(0001) ZnPt2Te2 surface (space group R-3m) by r2SCAN+rVV10 -> electron work function 4.4 eV